Calculated properties

Calculations on 4H-SiC(0001), with one H on each top Si atom, after replacing 3.1 H per nm² by F (surface unit cell of 0.98 nm²) with r²SCAN+rVV10 (remark: from a provisional projection; on the hexagonally stacked one of this polytype's two terraces) yield a ⟨ICOHP⟩ of intact Si–C back bonds, before modification, surface Si sites taking up 1 added F of -7.02 eV and a mean ICOHP of the intact Si–C back bonds after modification, for surface Si bonded to 1 added F of -7.40 eV.